Calculations on MnP-type PW(001) in Pnma (12.5 Å slab) with PET-OMat-S (machine-learned potential) yield a surface energy of 2.00 J/m².
With MACE-MPA-0 (machine-learned potential), we obtain for beta-Mg$_2$O$_7$P$_2$(110) (10.0 Å slab) a surface energy of 0.46 J/m².
Calculations on SeTi(100) in Pnma (16.0 Å slab) with PET-OMAD-S (machine-learned potential) (remark: doubtful: the cells may differ in a second way, such as a distortion that only some of them made, so their differences needn't come from the stated change) yield a surface energy of 1.70 J/m².
With r2SCAN, we obtain for C54-Si$_2$Ti(001) (8.5 Å slab) a surface energy of 2.04 J/m².
Calculations on the (11-20) surface of LaAuO2 in R-3m (5.8 Å film) with PBE yield a surface energy of 0.70 J/m².
Calculations on CNNbTa(11-20) in R3m (6.3 Å slab) with PBEsol yield a surface energy of 3.04 J/m².
Calculations on the (11-20) surface of wurtzite GaP in P63mc (5.8 Å film) with MACE-MPA-0 (machine-learned potential) yield a surface energy of 0.65 J/m². In the lab, GaP (zinc-blende, F-43m) shows a surface energy of 1.9 J/m² ((110) face).
With MACE-MPA-0 (machine-learned potential), we obtain for HfN$_3$Ti$_2$(10-10) in P-3m1 (7.9 Å slab) a surface energy of 2.53 J/m².
Calculations on hexagonal close-packed Ni(0001) (16.1 Å slab) with vdW-DF-C09 (remark: doubtful: it includes the strain energy of another functional's geometry) yield a surface energy of 2.74 J/m². As measured, Ni (Fm-3m) has a mean surface energy of 2.28 J/m² (crystal-vapor).
With WC, we obtain for the (110) surface of rock-salt BaS in Fm-3m (17.8 Å film) (remark: doubtful: it includes the strain energy of another functional's geometry) a surface energy of 0.71 J/m².
Calculations on zircon-type LuO$_4$P(110) (7.2 Å slab) with PBE (remark: doubtful: it includes the strain energy of another functional's geometry) yield a surface energy of 0.87 J/m².
Calculations on the (001) surface of Hf2ZrC3 in Immm (19.6 Å film) with PBE (remark: doubtful: it includes the strain energy of another functional's geometry) yield a surface energy of 3.62 J/m².
Calculations on the (11-20) surface of In2AlP2As in P3m1 (4.2 Å film) with PBE yield a surface energy of 0.44 J/m².
With PET-OMat-S (machine-learned potential), we obtain for the (001) facet of ullmannite (NiSSb) (8.8 Å slab) a surface energy of 0.40 J/m².
With PET-MAD-S 1.6 (machine-learned potential), we obtain for CGe$_2$Si$_2$Sn(11-20) in P3m1 (3.8 Å slab) a surface energy of 1.02 J/m².
With PET-OMat-S (machine-learned potential), we obtain for the (010) surface of TlAlPAs in Pm (14.6 Å film) a surface energy of 0.41 J/m².
With SevenNet-l3i5+D3(BJ) (machine-learned potential), we obtain for the (10-10) surface of wurtzite AlP in P63mc (13.4 Å film) a surface energy of 1.05 J/m².
Calculations on Ag(001) (4.1 Å slab) with SCC-DFTB (tight binding) yield a surface energy of 1.22 J/m². Measurements on Ag (Fm-3m) find a mean surface energy of 1.1 J/m².
With PBEsol, we obtain for As$_2$Nb(100) in C2/m (8.2 Å slab) (remark: doubtful: it includes the strain energy of another functional's geometry) a surface energy of 1.59 J/m².
With r2SCAN, we obtain for the (110) surface of TiTaSi4 in F222 (6.2 Å film) a surface energy of 2.56 J/m².
Calculations on Fe$_3$Mn(11-20) in P-6m2 (4.9 Å slab) with SevenNet-0 (machine-learned potential) yield a surface energy of 2.21 J/m².
Calculations on HNi(001) in Fm-3m (5.6 Å slab) with BLYP yield a surface energy of 0.98 J/m².
Calculations on Fe$_5$Ni$_2$(100) in C2/m (8.2 Å slab) with PBEsol yield a surface energy of 2.71 J/m².
With PBEsol, we obtain for NNbO(110) in I4$_1$md (7.0 Å slab) (remark: doubtful: it includes the strain energy of another functional's geometry) a surface energy of 1.48 J/m².
With PBE, we obtain for the (110) facet of orthorhombic tridymite (O$_2$Si) in C222$_1$ (4.4 Å slab) (remark: doubtful: it includes the strain energy of another functional's geometry) a surface energy of 0.53 J/m². In the lab, O2Si (phase not stated) shows a mean surface energy of 0.287 J/m².
Calculations on BiLiO$_3$(11-20) in R-3c (5.4 Å slab) with LDA yield a surface energy of 1.23 J/m².
Calculations on the (11-20) surface of wurtzite AlAs in P63mc (6.0 Å film) with MACE-MPA-0+D3(BJ) (machine-learned potential) yield a surface energy of 0.82 J/m².
With PET-OMat-S (machine-learned potential), we obtain for ordered Ga$_{0.5}$Al$_{0.5}$(100) in Aem2 (13.7 Å slab) a surface energy of 0.61 J/m².
Calculations on beta-AlNi(110) (12.3 Å slab) with PBEsol (remark: doubtful: it includes the strain energy of another functional's geometry) yield a surface energy of 1.85 J/m².
Calculations on CoCu$_2$(0001) in P-3m1 (19.0 Å slab) with PET-OMat-S (machine-learned potential) yield a surface energy of 1.50 J/m².
Calculations on Ge$_2$SnTe$_3$(010) in Cm (8.5 Å slab) with PBE (remark: doubtful: it includes the strain energy of another functional's geometry) yield a surface energy of 0.16 J/m².
Calculations on m-O$_2$Zr(100) (5.1 Å slab) with PBE (remark: doubtful: it includes the strain energy of another functional's geometry) yield a surface energy of 1.33 J/m². In the lab, O2Zr (monoclinic, P21/c) shows a mean surface energy of 3.4 J/m² (surface enthalpy, anhydrous surface, averaged over facets, calorimetry on nanoparticles).